[r²SCAN] AgZr3 (Imm2): avg. Bader charge (Zr) = 0.48 e, avg. Bader charge (Ag) = -1.43 e
[r²SCAN+rVV10] C10H10N2NiS8 (P21/c): avg. Bader charge (N) = -1.28 e, avg. Bader charge (H) = 0.05 e, avg. Bader charge (Ni) = 0.58 e, avg. Bader charge (C) = 0.01 e, avg. Bader charge (S) = 0.18 e